formula & space group & case & functional & remark & heat of formation [eV atom⁻¹] & lab value \\
\hline
HfZrSi2Se8 & I-4m2 & - & PBEsol & - & -0.75 & - \\
V$_{4}$InC$_{3}$ & P6$_{3}$/mmc & - & PW91 & doubtful: it includes the strain energy of another functional's geometry & -0.51 & - \\
ErHf$_{2}$Zr & Pmm2 & - & PBEsol & - & 0.05 & - \\
HfNb$_{2}$Si$_{3}$ & Cmmm & - & PET-OMAD-S (machine-learned potential) & - & -0.44 & - \\
Rb$_{5}$Cl$_{4}$I & P4/mmm & - & PET-OMAD-S (machine-learned potential) & - & -1.79 & - \\
Y2PbZrO6 & R32 & - & PBEsol & - & -2.87 & - \\
ZrNb3O8 & C222 & - & PBE & doubtful: it includes the strain energy of another functional's geometry & -2.60 & - \\
TiCo$_{2}$Ta & P4/mmm & - & PBE & not the ground state; doubtful: it includes the strain energy of another functional's geometry & -0.23 & - \\
Ge$_{3}$BiGaTe$_{6}$ & R3m & - & r2SCAN & doubtful: it includes the strain energy of another functional's geometry & -0.10 & - \\
GeSnS$_{2}$ & Pma2 & - & MACE-MPA-0 (machine-learned potential) & doubtful: it includes the strain energy of another functional's geometry & -0.31 & - \\
BAl$_{3}$N$_{4}$ & P$\bar{4}$3m & - & PET-MAD-S 1.6 (machine-learned potential) & - & -1.33 & - \\
TiWO$_{5}$ & Pmn2$_{1}$ & - & PW91 & doubtful: it includes the strain energy of another functional's geometry & -2.50 & - \\
PdNiGe & P3m1 & - & MACE-MPA-0 (machine-learned potential) & - & -0.31 & - \\
Fe$_{12}$Ni$_{8}$B$_{6}$Sn$_{3}$ & Fm$\bar{3}$m & - & PBE & - & -0.18 & - \\
NaLuPd$_{6}$O$_{8}$ & Pm$\bar{3}$ & - & WC & doubtful: it includes the strain energy of another functional's geometry & -1.12 & - \\
AlBN$_{2}$ & Amm2 & - & PET-OMAD-S (machine-learned potential) & doubtful: it includes the strain energy of another functional's geometry & -0.89 & - \\
Ta$_{4}$Al$_{3}$Ru & Im$\bar{3}$m & - & PBE & - & 0.03 & - \\
Sc5SbSe9 & - & sheet & PBEsol & - & -1.42 & - \\
ZrN & P6$_{3}$/mmc & - & SevenNet-l3i5 (machine-learned potential) & - & -1.37 & ZrN (Fm-3m): formation enthalpy -87 kcal/mol (298 K) \\
MgScS2I & I-4m2 & - & PBEsol & - & -1.39 & - \\
CrPS$_{4}$ & C2/m & ferromagnetic configuration & optB88-vdW & - & -0.64 & - \\
Pb$_{2}$SnNb$_{3}$O$_{9}$ & P$\bar{3}$m1 & - & PBE & doubtful: it includes the strain energy of another functional's geometry & -2.10 & - \\
MoW$_{2}$Se$_{9}$ & Cmmm & - & PBE & - & 0.13 & - \\
W$_{4}$CoCu & R$\bar{3}$m & - & LDA & doubtful: it includes the strain energy of another functional's geometry & 0.94 & - \\